ZrO2:Sr (monoclinic P21/c, 6.25 cat.% Sr, compensating V_O at 3.12% of O sites, dopants sequentially filling adjacent cation planes ⊥ polar-phase c axis), stress-free, Zr30Sr2O62 cell | HSE06 hybrid DFT (remark: not checked against measurements) | calculated band gap E_g (counting any defect levels): 5.31 eV
ZrO2, tetragonal, S.G. P42/nmc, cation sites 6.25% Al and 6.25% Ta, clamped to the polar phase's (001) plane at -2% biaxial strain, in its own lowest orientation, one quasi-random Zr28Al2Ta2O64 cell | HSE06 on r2SCAN+rVV10 geometries (remark: not checked against measurements; the tetragonal cell is distorted, and is tetragonal only on average) | calculated band gap E_g (counting any defect levels): 5.34 eV
bulk tetragonal (P42/nmc) HfO2, clamped to the polar phase's lattice in its (100) plane, pseudocubic indices, fourfold axis in the plane along the polar phase's long axis | HSE06 on r2SCAN+rVV10 geometries (remark: not checked against measurements) | calculated band gap E_g: 6.28 eV
wurtzite AlN with Mg on 8.33% of the cation sites and Ge on 8.33% of the cation sites, stress-free, one quasi-random Al40Mg4Ge4N48 cell | HSE06 hybrid DFT (remark: this method missed its lab check) | calculated band gap E_g (counting any defect levels): 4.43 eV
monolayer SnSe2 on monolayer ZrSe2 in antiparallel AbC BaC stacking, sites lettered from the bottom, anions in capitals, strained to a common lattice | r2SCAN+rVV10 (remark: not checked against measurements) | calculated band gap E_g: 0.76 eV
rock salt ZnO with uncompensated vacancies on 4.17% of the O sites, stress-free, Zn48O46 cell | HSE06 on r2SCAN+rVV10 geometries (remark: this method missed its lab check) | calculated band gap E_g (counting any defect levels): 1.20 eV
antipolar Pbca polymorph of Hf0.5Zr0.5O2 co-substituted with lanthanum (6.25% of metal sites) and germanium (3.12% of metal sites) and compensated by oxygen vacancies (1.56% of oxygen sites), stress-free, one quasi-random Zr15Hf14La2GeO63 cell | HSE06 on r2SCAN+rVV10 geometries (remark: not checked against measurements) | calculated band gap E_g (counting any defect levels): 5.26 eV
t-phase ZrO2 (space group P42/nmc), clamped to the polar phase's (001) plane at -2% biaxial strain, in its own lowest orientation | HSE06 on r2SCAN+rVV10 geometries (remark: not checked against measurements) | calculated band gap E_g: 5.67 eV
monoclinic (P21/c) HfO2 with Mg on 6.25% of the cation sites and compensating vacancies on 3.12% of the O sites, clamped to the polar phase's (001) plane at +2% biaxial strain, in its own lowest orientation, one quasi-random Hf30Mg2O62 cell | HSE06 on r2SCAN+rVV10 geometries (remark: not checked against measurements) | calculated band gap E_g (counting any defect levels): 5.34 eV
zinc blende AlN with Ca on 25% of the cation sites and Ta on 12.5% of the cation sites, stress-free, one quasi-random Al30Ca12Ta6N48 cell | DFT-LDA (remark: the same calculation in HSE06 missed its lab check) | calculated band gap E_g (counting any defect levels): 1.58 eV
ZrO2, tetragonal, S.G. P42/nmc, cation sites 3.12% In and 3.12% Ta, stress-free, one quasi-random Zr30InTaO64 cell | HSE06 hybrid DFT (remark: not checked against measurements) | calculated band gap E_g (counting any defect levels): 5.63 eV
polar orthorhombic HfO2 (space group 29) with cation-site Nd at 12.5% and compensating O vacancies on 3.12% of the O sublattice, stress-free, one quasi-random Hf28Nd4O62 cell | HSE06 hybrid DFT (remark: not checked against measurements; the polar phase is strongly distorted; 4f levels left out) | calculated band gap E_g (counting any defect levels): 5.66 eV
perovskite-type SrHfO3, (001) film at 0% biaxial strain, space group Pnma | HSE06 on r2SCAN+rVV10 geometries (remark: not checked against measurements) | calculated band gap E_g: 5.85 eV
antipolar orthorhombic Pbca HfO2 with a beryllium cation fraction of 3.12% and a compensating oxygen-vacancy concentration of 1.56% of O sites, stress-free, one quasi-random Hf31BeO63 cell | DFT-LDA (remark: not checked against measurements) | calculated band gap E_g (counting any defect levels): 3.67 eV
Ce-alloyed polar Pca2₁ HfO2 with Ce on 6.25% of cation sites, (111) film at -1% biaxial strain, one quasi-random Hf30Ce2O64 cell | HSE06 on r2SCAN+rVV10 geometries (remark: not checked against measurements) | calculated band gap E_g (counting any defect levels): 4.06 eV
cubic rocksalt (B1) GaN with zinc and zirconium substituting 4.17% and 4.17% of the cations, respectively, stress-free, one quasi-random Ga44Zn2Zr2N48 cell | HSE06 on r2SCAN+rVV10 geometries (remark: this method missed its lab check) | calculated band gap E_g (counting any defect levels): 1.83 eV